First-principles data

Pna21 BeSiN2(010) on P-4m2 HgCdTe2(100) [zincblende (110)]; r2SCAN+rVV10; work of separation W_sep: 0.427 J/m^2; minimum distance across the interface d_min: 2.27 Å; interface dipole barrier: 0.519 eV
ZrSi2 (010) grown on Mg4Nb2O9 (0001); r2SCAN+rVV10 (remark: this method failed a lab check: work of separation); work of separation W_sep: 1.07 J/m^2
CdSnAs2 (101) grown on KHgF3 (110); r2SCAN+rVV10; work of separation W_sep: 1.25 J/m^2; minimum distance across the interface d_min: 1.99 Å; interface dipole barrier: -0.667 eV
Cu (100) grown on Al2Ge2O7 (100); r2SCAN+rVV10 (remark: this method failed a lab check: work of separation); work of separation W_sep: 0.742 J/m^2
BaNiO3 (10-10) with a CoF2 (101) overlayer; r2SCAN+rVV10 with HSE06 band edges; valence band offset of CoF2 with respect to BaNiO3: -0.0962 eV; conduction band offset of CoF2 with respect to BaNiO3: 1.67 eV
Sn on GaP(001); r2SCAN; interfacial energy per unit area (γ_int): 0.539 J/m^2
CaCd2P2 (0001) with a BaMg2As2 (0001) overlayer; r2SCAN+rVV10 with HSE06 band edges; valence band offset of BaMg2As2 with respect to CaCd2P2: -0.113 eV; conduction band offset of BaMg2As2 with respect to CaCd2P2: -0.158 eV
orthorhombic Y2Sn in Pnma, no. 62, partner: Mg(0001), face: (2 1 0); r2SCAN+rVV10; adhesion energy per unit area on Mg(0001) calculated with r2SCAN+rVV10: 1.49 J/m^2
Fm-3m Rh(100) on Pm-3m TmAu(110), fit 3; r2SCAN+rVV10; work of separation W_sep: 4.14 J/m^2; minimum distance across the interface d_min: 2.45 Å; work function of Rh minus that of TmAu: 1.57 eV
trigonal La2O3 (0001) with a Li2CN2 (213) overlayer; r2SCAN+rVV10 with HSE06 band edges; valence band offset of Li2CN2 with respect to La2O3: 0.720 eV; conduction band offset of Li2CN2 with respect to La2O3: 0.364 eV
Ca(OH)2/GeS bilayer; r2SCAN+rVV10; binding energy E_b: 14.9 meV/Å²; interlayer separation: 2.27 Å; interfacial dipole step ΔV: -0.289 eV
P63/mmc RhTe(10-11) on I4/mmm Ca4As2O(101); r2SCAN+rVV10; minimum distance across the interface d_min: 2.48 Å; interface dipole barrier: 2.05 eV
La2Si2O7 (001) with a BeO (10-10) overlayer; r2SCAN+rVV10 with HSE06 band edges; valence band offset of BeO with respect to La2Si2O7: 0.136 eV; conduction band offset of BeO with respect to La2Si2O7: 2.78 eV
AlP (110) with an YF3 (010) overlayer; r2SCAN+rVV10 with HSE06 band edges; valence band offset of YF3 with respect to AlP: -5.59 eV; conduction band offset of YF3 with respect to AlP: 2.46 eV
Ag (111) grown on NiPS3 (001); r2SCAN+rVV10; minimum distance across the interface d_min: 2.86 Å; interface dipole barrier: -0.292 eV
amorphous Al0.8Si0.2O0.64N0.64 on GaN; r2SCAN (remark: a learned potential made the glass); dielectric film density: 2.74 g/cm³; insulator's high-frequency relative permittivity ε_∞: 3.22
SnO (001) with a Sr2ZnN2 (001) overlayer, coincidence cell 2; r2SCAN+rVV10 with HSE06 band edges; valence band offset of Sr2ZnN2 with respect to SnO: -0.0217 eV; conduction band offset of Sr2ZnN2 with respect to SnO: 1.36 eV
Cu (111) grown on Ba3Nb2O8 (0001); r2SCAN+rVV10; minimum distance across the interface d_min: 1.96 Å; interface dipole barrier: 2.13 eV
InSiTe3 (0001) grown on SrO (100); r2SCAN+rVV10; work of separation W_sep: 0.347 J/m^2; minimum distance across the interface d_min: 3.51 Å; interface dipole barrier: 0.887 eV
Li2O (111) grown on BaSnO3 (110); r2SCAN+rVV10; work of separation W_sep: 0.586 J/m^2; minimum distance across the interface d_min: 1.88 Å; interface dipole barrier: -0.675 eV
AlGaN2 (010) [wurtzite (10-10)] with a Cu2HgSiS4 (110) overlayer; r2SCAN+rVV10 with HSE06 band edges; valence band offset of Cu2HgSiS4 with respect to AlGaN2: 1.65 eV; conduction band offset of Cu2HgSiS4 with respect to AlGaN2: -1.10 eV
Fm-3m TiN(100) on R-3m RbTmO2(10-14), fit 2; r2SCAN+rVV10; minimum distance across the interface d_min: 2.05 Å; interface dipole barrier: 2.08 eV
Pnnm CuSe2(101) on Fm-3m TaN(100); r2SCAN+rVV10; work of separation W_sep: 1.83 J/m^2; minimum distance across the interface d_min: 2.63 Å; work function of CuSe2 minus that of TaN: 2.16 eV
Hf0.6Ti0.4O2/GaN gate stack; r2SCAN with hybrid band edges (remark: a learned potential made the glass; this method failed a lab check: barrier for electrons); conduction band offset (CBO, Hf0.6Ti0.4O2 relative to GaN): 1.26 eV